{"formula": "Mg3Pt2Cu", "sg": "Cmmm", "xc": "r2SCAN meta-GGA", "remark": "without LO-TO splitting", "ω_max(Γ) [cm-1]": 326}
{"formula": "Ga3AlPAs3", "sg": "Pmm2", "xc": "DFT (PBEsol)", "remark": "without LO-TO splitting", "ω_max(Γ) [cm-1]": 414}